First-principles data

* Hf₃Fe (Pm3̄n): r2SCAN (remark: not the ground state) formation energy 0.19 eV/atom
* Pd₂Ge (P6₃/mmc): MS2 (remark: doubtful: it includes the strain energy of another functional's geometry) formation energy -0.47 eV/atom